DFT results

## unsupported (111) nanosheet comprising 6 cationic layers of orthorhombic Pca21-ZrO2, polar axis c, 1 OH⁻ on the positive face and 1 H⁺ on the negative face, with 2 La for Zr and 1 O vacancy per 46 Å² cell, dopants in the outermost cation layer at the negative face
r2SCAN+rVV10 results
remark: not checked against measurements; includes a lasting rearrangement of the host
dopant-induced mean bond-vector change of cation layer 1 (layers counted from the polarization's positive face): 0.01 Å
dopant-induced mean bond-vector change of cation layer 2 (layers counted from the polarization's positive face): 0.01 Å
dopant-induced mean bond-vector change of cation layer 3 (layers counted from the polarization's positive face): 0.02 Å
dopant-induced mean bond-vector change of cation layer 4 (layers counted from the polarization's positive face): 0.12 Å
dopant-induced mean bond-vector change of cation layer 5 (layers counted from the polarization's positive face): 0.61 Å
dopant-induced mean bond-vector change of cation layer 6 (layers counted from the polarization's positive face): 0.78 Å